Simulation summary

When a substrate-free ZrO2 film 5 cation layers thick, cut parallel to the (111) plane of the monoclinic P21/c crystal (1x2 slab supercell without adsorbates) is calculated with r²SCAN+rVV10 (remark: not checked against measurements), the mean Bader charge of the cations in cation layer 1, counted inward from the surface and averaged over the two faces is 2.63 e, the mean Bader charge of the cations in cation layer 2, counted inward from the surface and averaged over the two faces is 2.67 e and the mean Bader charge of the cations in cation layer 3, counted inward from the surface and averaged over the two faces is 2.67 e.